First-principles data

According to r²SCAN+rVV10, the reaction SiH3(g) + Cl* → SiH3Cl(g) (abstraction by a radical) at a surface Ge atom on Ge(110)-Cl surface (periodic surface cell, 1.36 nm²) (remark: this method missed its lab check on barriers; includes the strain of a crowded layer; no saddle was found) has an Ea (relative to the path's starting point) of 0.00 eV and an effective energy barrier including the desorption step (largest climb from any state to any later state) of 0.36 eV.
At the rev-vdW-DF2//r²SCAN+rVV10 level, the etch step (*O)SnF3 + HF(g) → *OH + SnF4(g) (HF breaking the last Sn-O back bond; once the site has reacted with 2 HF; Sn in place of the reacting Si atom; the site also has a dative bond to *OH) on α-cristobalite SiO2(101) surface with 4.9 single silanols/nm² (supercell cross-section 1.63 nm²) (remark: r2SCAN+rVV10 missed its lab check on barriers) shows an intrinsic activation barrier (referenced to the adsorbed reactants) of 0.80 eV, a barrier height relative to the separated reactants of 0.19 eV, an activation energy Ea of the reverse reaction from an intermediate of 0.27 eV and an overall Ea (max. rise from any state to a later one, incl. desorption) of 1.42 eV.
At the rev-vdW-DF2//r²SCAN+rVV10 level, the reaction O-H* + O-SnBr3* → (O)2SnBr2* + HBr (later ligand exchange; following O-H* + SnBr4 → O-SnBr3* + HBr; the grafted Sn is bonded to one O and one OH of the surface) on hydroxylated rutile SnO2(110) with 4.7 on-top OH and 4.7 bridging OH per square nanometre (periodic surface cell, 1.29 nm²) (remark: r2SCAN+rVV10 missed its lab check on barriers; sensitive to the slab's thickness) shows an E_act of 1.03 eV, a reverse barrier from the adsorbed products of 0.03 eV and an effective energy barrier including the desorption step (largest climb from any state to any later state) of 1.24 eV.
According to RPBE//r²SCAN+rVV10, the reaction O-H* + O-Si(SiCl3)Cl2* → (O)2Si(SiCl3)Cl* + HCl (later ligand exchange; following O-H* + Si2Cl6 → O-Si(SiCl3)Cl2* + HCl; the grafted Si is bonded to one O and two OH of the surface; SiCl3 = trichlorosilyl) on hydroxylated α-Al2O3(0001) with 15.3 bridging OH/nm² (periodic surface cell, 1.37 nm²) (remark: r2SCAN+rVV10 missed its lab check on barriers; a lower path may exist; other bonds change too; the products lie above the transition state; the saddle covers only part of the step) has an activation barrier, largest rise from a minimum to a saddle of 0.37 eV.
According to rev-vdW-DF2//r²SCAN+rVV10, the etch step (*C)3Si• + CH2F2(g) → (*C)3SiF + CH2F(g) (the dangling bond taking F from CH2F2) on (0001) face of 4H-SiC with one hydrogen atom bonded to every surface silicon atom (supercell cross-section 0.98 nm²) (remark: r2SCAN+rVV10 missed its lab check on barriers; on the hexagonally stacked one of this polytype's two terraces; semilocal DFT tends to lower or remove radicals' barriers) has an intrinsic activation barrier (referenced to the adsorbed reactants) of 0.63 eV, a barrier height relative to the separated reactants of 0.49 eV, a reverse barrier from the adsorbed products of 1.87 eV and an overall Ea (max. rise from any state to a later one, incl. desorption) of 0.63 eV.
According to RPBE//r²SCAN+rVV10, the reaction H(g) + F* → HF(g) (abstraction by a radical) at a surface C atom on otherwise H-covered 2×1 surface of diamond(001) (co-adsorbed H on an adjacent C, slab supercell with 1.01 nm² surface area per side) (remark: r2SCAN+rVV10 missed its lab check on barriers) has a transition-state energy relative to the adsorbed state of 0.76 eV, a transition state energy with respect to the isolated reactants of 0.83 eV, a reverse barrier from the adsorbed products of 2.08 eV and an effective energy barrier including the desorption step (largest climb from any state to any later state) of 0.83 eV.
According to r²SCAN+rVV10, the reaction N-AlH2(NMe3)* + NH3 → N-AlH(NH2)(NMe3)* + H2 (co-reactant's ligand exchange; following N-H* + AlH3(NMe3) → N-AlH2(NMe3)* + H2; the grafted Al is bonded to one N and two NH2 of the surface) on AlN (10-10) facet with one Al–NH2 bond per top Al and one N–H bond per top N (slab area 0.93 nm² per cell) (remark: this method missed its lab check on barriers) has a transition-state energy above the adsorbed reactants of 0.77 eV, an ETS relative to the separated reactants of 0.29 eV, a reverse barrier from the adsorbed products of 1.06 eV and an overall Ea (max. rise from any state to a later state, incl. desorption) of 0.77 eV.
At the HSE06-D3(BJ)//r²SCAN+rVV10 level, the reaction H2S → SH* + H* (dissociative adsorption) on clean (110) surface of GaAs (periodic surface cell, 1.35 nm²) (remark: r2SCAN+rVV10 missed its lab check on barriers) shows a transition-state energy relative to the adsorbed state of 1.05 eV, a transition state energy with respect to the isolated reactants of 0.09 eV and a reverse barrier of 1.14 eV.